Computed values

Task: estimate the DFT-HSE06 result for ZrSn7O16 [Immm].
Answer: net spin moment 0.0 Bohr magnetons per atom

Q: What does r2SCAN+rVV10 give for Ca3Al2P4 [C2/c]?
A: The net spin moment is 0.0 Bohr magnetons per atom.

Task: estimate the DFT-r2SCAN result for NdBiO2Cl2 [P4mm] (remark: 4f moments left out).
Answer: net spin moment 0.0 Bohr magnetons per atom

Q: What does DFT-r2SCAN give for cubic perovskite BaNbO3?
A: The net spin moment is 0.0 Bohr magnetons per atom.

Q: What does DFT-r2SCAN give for BaAgSeF [P4/nmm]?
A: The net spin moment is 0.0 Bohr magnetons per atom.

Task: estimate the DFT-r2SCAN result for Nd3Rh3Si [C2/m] (remark: 4f moments left out).
Answer: net spin moment 0.0 Bohr magnetons per atom

Task: estimate the r2SCAN+rVV10 result for LaY3Se6 [P21/m].
Answer: net spin moment 0.0 Bohr magnetons per atom

Task: estimate the DFT-r2SCAN result for HfIr2 [I41/amd].
Answer: net spin moment 0.0 Bohr magnetons per atom

Q: What does DFT-r2SCAN give for YCu3Se3 [R-3]?
A: The net spin moment is 0.0 Bohr magnetons per atom.

Task: estimate the DFT-r2SCAN result for Na2ZnGe [Cmcm].
Answer: net spin moment 0.0 Bohr magnetons per atom

Task: estimate the r2SCAN+U result for Mn2SnO4 [P4322].
Answer: net spin moment 0.0 Bohr magnetons per atom
Experimentally, Mn2SnO4 (spinel, Fd-3m) has a saturation moment per atom of 0.05 μB.

Task: estimate the DFT-r2SCAN result for InVO4-V.
Answer: net spin moment 0.0 Bohr magnetons per atom

Q: What does r2SCAN+rVV10 give for Au3Ta6VO19 [P63/m]?
A: The net spin moment is 0.0 Bohr magnetons per atom.

Q: What does DFT-r2SCAN give for Sc2AlN [C2/c]?
A: The net spin moment is 0.0 Bohr magnetons per atom.

Q: What does r2SCAN+rVV10 give for YSc3O6 [Ia-3]?
A: The net spin moment is 0.0 Bohr magnetons per atom.

Q: What does DFT-r2SCAN give for CaV4O6 [Cmcm]?
A: The net spin moment is 0.0 Bohr magnetons per atom.

Q: What does DFT-r2SCAN give for Sr2VN3 [C2/c]?
A: The net spin moment is 0.0 Bohr magnetons per atom.

Task: estimate the DFT-r2SCAN result for Ce3Sn5 [Cmcm] (remark: the magnetic order is undecided).
Answer: net spin moment 0.4 Bohr magnetons per atom

Q: What does DFT-r2SCAN give for KGaTe2 [I4/mcm]?
A: The net spin moment is 0.0 Bohr magnetons per atom.

Q: What does r2SCAN+rVV10 give for MgAl2S4 [P-3m1]?
A: The net spin moment is 0.0 Bohr magnetons per atom.

Q: What does r2SCAN+rVV10 give for Bi2Sn3Te6 [R-3m]?
A: The net spin moment is 0.0 Bohr magnetons per atom.

Task: estimate the DFT-r2SCAN result for ScHf3Zr2 [P6mm].
Answer: net spin moment 0.0 Bohr magnetons per atom

Task: estimate the DFT-r2SCAN result for Ca2BN [C2/m].
Answer: net spin moment 0.0 Bohr magnetons per atom

Task: estimate the DFT-r2SCAN result for Zr3Os [I-42m].
Answer: net spin moment 0.0 Bohr magnetons per atom